Formula & Symmetry & Method & Result & experiment \\
\hline
1T-PdS$_2$ & - & r2SCAN+D3(BJ) & theoretical density 5.445 g/cm3; ⟨d$_{NN}$⟩ 2.392 Å; a 3.555 Å; length of lattice vector c 4.751 Å; mean distance d$_{avg}$ of the 6 nearest atoms from the Pd site 2.392 Å & PdS2 (Pbca): density 4.91 g/cm³ \\
tetragonal EuLiTeF & P4/nmm, tetragonal & PBEsol & theoretical density 6.126 g/cm3; ⟨d$_{NN}$⟩ 2.614 Å; a 4.207 Å; length of lattice vector c 9.357 Å; mean distance d$_{avg}$ of the 8 nearest atoms from the Li site 2.856 Å & - \\
rhombohedral TaSi$_6$C$_3$Ge$_4$ & R3m, rhombohedral & r2SCAN & theoretical density 4.843 g/cm3; ⟨d$_{NN}$⟩ 2.099 Å; a 3.552 Å; length of lattice vector c 63.66 Å; mean distance d$_{avg}$ of the 3 nearest atoms from the Ta site 2.141 Å & - \\
orthorhombic Au$_2$Ag$_2$Ga & Cmcm, orthorhombic & r2SCAN & theoretical density 12.67 g/cm3; ⟨d$_{NN}$⟩ 2.654 Å; a 4.694 Å; b 13.52 Å; length of lattice vector c 5.614 Å; closest interatomic contact involving gold 2.572 Å & - \\
monoclinic Y$_6$ScAlN$_8$ & P2/m, monoclinic & HSE06 & theoretical density 5.582 g/cm3; ⟨d$_{NN}$⟩ 2.346 Å; a 5.835 Å; b 3.352 Å; length of lattice vector c 11.07 Å; β (conventional cell) 99.78 degrees & - \\
tetragonal LaGaH$_4$F$_2$ & I4/mmm, tetragonal & PBEsol & theoretical density 3.039 g/cm3; length of lattice vector c 8.623 Å; mean distance d$_{avg}$ of the 6 nearest atoms from the La site 2.276 Å & - \\
Cs2Ge2Se5 & P21/c & HSE06 & theoretical density 3.699 g/cm3; ⟨d$_{NN}$⟩ 2.606 Å; a 10.53 Å; b 10.84 Å; length of lattice vector c 25.41 Å; β (conventional cell) 93.87 degrees & Cs2Ge2Se5 (monoclinic): density 4.26 g/cm³ (calculated from X-ray cell) \\
cubic Pb$_2$CuReO$_6$ & Fm$\bar{3}$m, cubic & PBEsol & theoretical density 9.991 g/cm3; ⟨d$_{NN}$⟩ 2.095 Å; a 7.965 Å; mean distance d$_{avg}$ of the 6 nearest atoms from the Cu site 2.094 Å & - \\
In4GaN5 & I-4 & r2SCAN & theoretical density 6.787 g/cm3; ⟨d$_{NN}$⟩ 2.057 Å; a 7.733 Å; length of lattice vector c 4.902 Å; mean distance d$_{avg}$ of the 4 nearest atoms from the N site 2.122 Å & - \\
orthorhombic NiReS$_4$ & Cmmm, orthorhombic & r2SCAN & theoretical density 6.066 g/cm3; ⟨d$_{NN}$⟩ 2.289 Å; a 7.490 Å; b 7.594 Å; length of lattice vector c 3.591 Å; mean distance d$_{avg}$ of the 6 nearest atoms from the Ni site 2.291 Å & - \\
orthorhombic ZrSiO$_4$ & Cmmm, orthorhombic & PBEsol & theoretical density 4.927 g/cm3; ⟨d$_{NN}$⟩ 1.853 Å; a 6.372 Å; b 6.552 Å; length of lattice vector c 2.959 Å; mean distance d$_{avg}$ of the 6 nearest atoms from the Zr site 2.071 Å & ZrSiO4 (zircon, I41/amd): density 4.6 g/cm³ (pycnometry) \\
hexagonal Ti$_2$Mn$_3$Au & P6$_3$/mmc, hexagonal & PBEsol & theoretical density 9.493 g/cm3; ⟨d$_{NN}$⟩ 2.436 Å; a 4.692 Å; length of lattice vector c 8.395 Å; mean distance d$_{avg}$ of the 16 nearest atoms from the Ti site 2.870 Å & - \\